Simulation summary

4H-SiC (No. 186), Cl–Ti defect pair (ClC–TiSi), 4H polytype, charge +1, spin 1, on the quasi-cubic site of C and the quasi-cubic site of Si, about Cs symmetry, nucleus: Si with 4 C at 1.87 to 1.90 Å, 4.8 Å from the atom with the most spin, mean of 2 alike / hybrid DFT (HSE06) (remark: the ground state is unsure; the isotropic part lacks core polarization) / ²⁹Si isotropic hyperfine coupling constant: -14.6 MHz / ²⁹Si anisotropic HFCC A_aniso (A∥ = A_iso + 2A_aniso): -0.77 MHz
loss of one F atom from adsorbed PF2O to the Pt(111) surface, leaving PFO* and F* / rev-vdW-DF2 (remark: this method missed its lab check) / barrier height from the adsorbed reactant to the transition state: 1.62 eV
Ir(111) with a quarter monolayer of O adsorbed at fcc hollows in a (2×2) pattern, C atom (bonded to H, 2 C and Ir; one of 7 alike) of intact adsorbed (1,5-cyclooctadiene)(ethylcyclopentadienyl)iridium, coverage 0.98 per nm² / r2SCAN+rVV10 / C–H bond length: 1.09 Å / shortest C–C bond length: 1.43 Å / longest C–C bond length: 1.51 Å / C–Ir bond length: 2.13 Å / vertical offset Δz from the highest non-H atom of the pre-adsorption surface: 4.2 Å
clean Al(111) surface, band of the C-H stretch of CH bonded to two C (4 modes per cell) at the reacting site after the step RuCp2 → Ru(C5H5)* + C5H5*, 1.1 nm² cell / r2SCAN+rVV10 (remark: such values missed their lab check in r2SCAN+rVV10; the product may have lower forms) / lower end of the band's harmonic frequency range: 3178 1/cm / upper end of the band's harmonic frequency range: 3209 1/cm
wurtzite AlN (P63mc), Sc on Al's site next to Ti on Al's site, charge -1, spin 1, about Cs symmetry, nucleus: Sc with 4 N at 2.05 to 2.09 Å, part of the defect, 2.85 Å from the atom with the most spin / DD-PBE0 on HSE06 geometries (remark: not checked against measurements) / nuclear quadrupole coupling constant of ⁴⁵Sc: 8.88 MHz
bulk SnF4 (I4/mmm), etch reaction SnF4(s) + H2O(g) → SnF3(OH)(g) + HF(g) / ωB97M-V//r2SCAN+rVV10 (remark: only r2SCAN+rVV10 has a lab check's verdict) / ΔE_overall per atom removed: 2.16 eV
diamond(100)-(2×1):F, one F per dimer carbon atom, etch step (*C)2(*CF)CF + HF(g) → (*C)2CF2 + *CHF (HF breaking the C-C dimer bond), 1.01 nm² cell / r2SCAN+rVV10 (remark: its k-points omit Γ, so the gap may be too wide) / computed thin-slab energy gap before the reaction step, taking surface states into account: 4.14 eV / computed energy gap Eg of the thin slab with its surface states at the transition state: 2.99 eV / computed E_gap (thin slab, incl. surface states, products adsorbed): 4.13 eV
O vacancy with added 2 H near the interface of HfO2/SiO2 on Si(001) (model 2), 0.0 Å into the Si from interface 1, the upper (001) face of Si against SiO2 / DFT (r2SCAN) (remark: one site in one model; this method missed its lab check) / equilibrium Si-H bond length, charge state 0: 1.489 Å / harmonic Si-H stretch frequency at charge 0: 2154 1/cm / anharmonic Si-H stretch wavenumber, charge state 0: 2074 1/cm / harmonic Si-D stretch wavenumber at charge state 0: 1550 1/cm / anharmonic stretch wavenumber of the Si-D bond, charge 0: 1508 1/cm
Mg3CdTe4 (P-43m), Ta on Cd's site, an ordered alloy / hybrid DFT (HSE06) (remark: spin-orbit coupling matters here, and is left out; less sure for a partly filled d or f shell; a charge may not be stable; the host's gap may be too narrow) / ε(3+/2+) − Ev: 0.10 eV / Ec − ε(3+/2+): 2.65 eV
F-modified α-Al2O3(0001) (O → 2 F, 0.7 nm⁻², from the bare surface), recoil ejection of F from the surface, kick along the outward normal to the F atom, which has 3 F-Al bonds to the surface and lies 2.33 Å below the highest atom, 1.37 nm² cell at 0 K, one trajectory after a recoil of 14.97 eV / r2SCAN molecular dynamics / outward z-displacement of F at time 4.42 fs: 0.54 Å / outward z-displacement of F at time 9.07 fs: 1.07 Å / outward z-displacement of F at time 13.37 fs: 1.52 Å / outward z-displacement of F at time 19.34 fs: 2.03 Å / outward z-displacement of F at time 26.07 fs: 2.52 Å / outward z-displacement of F at time 34.82 fs: 3.08 Å
NbC (No. 225), Au diffusing by the vacancy mechanism, on Nb's site, paired with a vacancy of Nb / RPBE on r2SCAN geometries (remark: not checked against measurements; the ideal crystal is unstable in this method; an upper bound; activation energies built on it missed their lab check) / 3D migration barrier: 3.37 eV
NiAl (No. 221), substrate-free layer, 5.06 nm thick, parallel to the (110) plane, 25 atomic layers, 300 K, current along [001] / PBEsol on rescaled r2SCAN geometries (remark: not checked against measurements) / ballistic conductance per unit width at E − EF = -0.2 eV: 62.0 G₀/nm / ballistic conductance per unit width at E − EF = -0.1 eV: 61.5 G₀/nm / ballistic conductance per unit width at E − EF = +0.1 eV: 59.3 G₀/nm / ballistic conductance per unit width at E − EF = +0.2 eV: 56.9 G₀/nm